Computed values

Within binary-encounter-Bethe (BEB) theory on G0W0 levels//ωB97X-D3(BJ), gaseous TaCl4(NEtMe) (name: tetrachloro(ethylmethylamido)tantalum) (remark: not checked against measurements) is found to have a total ionization cross section at an incident electron energy of 12 eV of 0.692 Å², a total ionization cross section at an incident electron energy of 15 eV of 4.16 Å², a total ionization cross section at an incident electron energy of 20 eV of 11.2 Å², a total ionization cross section at an incident electron energy of 30 eV of 20.6 Å², a total ionization cross section at an incident electron energy of 50 eV of 28.0 Å² and a total ionization cross section at an incident electron energy of 70 eV of 29.3 Å².